Computed values

With PBEsol on r2SCAN geometries, we obtain for Sb on Ta's site in amorphous Ta39Al14N47 (mean over sites) (remark: not checked against measurements; a learned potential made the glass; some hops don't start from their lowest state; sites were chosen for an easy hop of the host's atom) a vacancy-mediated migration barrier into an adjacent Ta vacancy of 0.97 eV.
With PBEsol on r2SCAN geometries, we obtain for Re substituting for Ta in amorphous Ta4N (mean of the per-site values) (remark: not checked against measurements; a learned potential made the glass; sites were chosen for an easy hop of the host's atom) a vacancy-mediated migration barrier into an adjacent Ta vacancy of 1.51 eV.